Calculated properties

Zn3NiSr3 [No. 12]
functional: r2SCAN meta-GGA
ρλ along the worst axis: 36.5 ×10⁻¹⁶ Ω m²

Ga3V4Ti2N3 [No. 15]
functional: r2SCAN meta-GGA
shear modulus of elasticity: 113 GPa
elastic modulus: 272 GPa
Poisson ratio: 0.20
mass per unit volume: 6.29 g cm⁻³
K: 151 GPa
universal elastic anisotropy (AU): 0.17

C10H13ClN3O3P [P-1]
functional: r²SCAN+rVV10
EFG Vzz (P): -4.83 ×10²¹ V/m²
phosphorus electric field gradient (EFG) asymmetry parameter: 0.75
EFG Vzz (Cl): 33.8 ×10²¹ V/m²
chlorine electric field gradient (EFG) asymmetry parameter: 0.18
abs(CQ) for Cl: 66.8 MHz
maximum chlorine nuclear quadrupole resonance (NQR) frequency: 33.6 MHz

Sn3Pt2IrY3 [No. 189], 193Ir Mössbauer spectrum
functional: r2SCAN meta-GGA
Ir isomer shift δ (vs. Ir metal): 0.15 mm/s

MgCa4Te5 [No. 166]
functional: r²SCAN+rVV10
formation energy: -1.7 eV atom⁻¹

MoWMg2N4 [No. 187]
functional: r²SCAN shifted to the HSE06 gap
n∞: 3.15
electronic part of the relative permittivity (εel): 9.94
real refractive index (589 nm): 3.51
zero-frequency electronic birefringence Δn(0): 0.728
double refraction for 589 nm light: 1.069
E_onset (direct absorption, α = 1/μm): 2.29 eV

GaCoY2 [No. 38]
functional: r2SCAN meta-GGA
shear modulus of elasticity: 21.6 GPa
elastic modulus: 58.1 GPa
Poisson ratio: 0.35
mass per unit volume: 5.71 g cm⁻³
K: 62.4 GPa
universal elastic anisotropy (AU): 2.5

Tl2PaU2Se6 [C2/m]
functional: r²SCAN+rVV10
Pa-site μ_spin magnitude (incl. SOC): 0.99 Bohr magnetons
U-site μ_spin magnitude (incl. SOC): 2.43 Bohr magnetons
total spin magnetic moment with spin-orbit coupling: 6.71 μB per formula unit